crystal & space group & theory & result \\
\hline
Mg$_2$PtCu & Pmmm & r2SCAN & width of hyperbolic range 0.00 eV; mean interband ε2 from 800 to 2500 nm 38 \\
Ag$_5$Zn$_6$Al & C2/m & r2SCAN & colour CIELAB (L*) 90; colour CIELAB (a*) 0.00; colour CIELAB (b*) 0.00; colour CIELAB (C*) 0.00 \\